surface step MoO2Cl2* + H* → MoO2Cl* + HCl* on an Mo(321) slab carrying 10.8 preadsorbed H atoms per nm², 1.11 nm² of surface per periodic cell by harmonic transition-state theory on optB88-vdW//rev-vdW-DF2 (remark: the same calculation in rev-vdW-DF2 missed its lab check on clean surfaces' barriers; a pose with a barely broken bond is lower; an adsorbed state may be short-lived; it may split as it lands; the layer rearranges into a higher form than its reference, and a lower one may exist; only an estimate, as no saddle converged; may be too fast, as any rise to the separated fragments isn't counted) -> log10 k_fwd (s⁻¹ per site, unit coverages) at 200 °C -6.7, log10 k_fwd (s⁻¹ per site, unit coverages) at 300 °C -3.0, log10 k_fwd (s⁻¹ per site, unit coverages) at 400 °C -0.4
α-cristobalite SiO2(101) with 4.9 single Si-OH groups per nm², reaction O-SiH(NMe2)2* + N2O → O-Si(NMe2)2(OH)* + N2 (oxidant's insertion; following O-H* + SiH(NMe2)3 → O-SiH(NMe2)2* + HNMe2; the grafted Si is bonded to one O of the surface), cell cross-section 1.63 nm² parallel to the surface by transition-state theory on rev-vdW-DF2//r²SCAN+rVV10 (remark: not checked against measurements) -> log10[k(300 °C)/s⁻¹], starting from the adsorbed state -3.3, log10[k(400 °C)/s⁻¹], starting from the adsorbed state -0.9
H at an interstitial site in amorphous Ga-Zn oxide (Ga:Zn = 1:5 at. ratio), 150-atom cell, configuration 6, Fermi energy at the conduction band edge, ½H2 reference by HSE06 (remark: a learned potential made the glass; not checked against measurements; includes a lasting rearrangement of the glass) -> formation energy at the energetically preferred site for a hydroxyl beside a pair of trapped electrons, net charge -1 0.46 eV
α-alumina, Cr incorporated on the Al sublattice (Cr(Al)), net magnetization 4 μB (q = -1), 5 μB (q = -2) by HISS (remark: such values missed their lab check) -> vertical defect-to-conduction-band transition energy, initial charge -2 2.77 eV, classical (Franck-Condon) emission energy for radiative hole capture at charge -2 6.67 eV